Computed values

Task: estimate the DFT-r2SCAN result for Pd_Te in paratellurite (tellurium dioxide) (remark: this charge state isn't settled).
Answer: shortest Pd–O bond length, q = +4 1.90 Å, magnitude of the Pd displacement from its lattice site for defect charge +4 1.14 Å, shortest Pd–O bond length, q = +3 1.93 Å, magnitude of the Pd displacement from its lattice site for defect charge +3 1.04 Å, shortest Pd–O bond length, q = +1 1.92 Å and magnitude of the Pd displacement from its lattice site for defect charge +1 0.47 Å

Q: What does DD-RSH-CAM give for Pd_Ti in tetragonal barium titanate (remark: the perfect host is probably unstable at 0 K)?
A: The shortest Pd–O bond length, q = 0 is 1.93 Å, the magnitude of the Pd displacement from its lattice site for defect charge 0 is 0.18 Å, the shortest Pd–O bond length, q = -2 is 2.18 Å, the magnitude of the Pd displacement from its lattice site for defect charge -2 is 0.11 Å, the shortest Pd–O bond length, q = -3 is 2.20 Å and the magnitude of the Pd displacement from its lattice site for defect charge -3 is 0.10 Å.

Q: What does DFT-r2SCAN give for Pd_i in rhombohedral lithium niobate (space group R3c) (remark: the guest may have taken a host atom's site)?
A: The shortest Pd–O bond length, q = +4 is 1.98 Å, the shortest Pd–O bond length, q = +3 is 2.03 Å, the shortest Pd–O bond length, q = +2 is 2.15 Å and the shortest Pd–O bond length, q = 0 is 2.03 Å.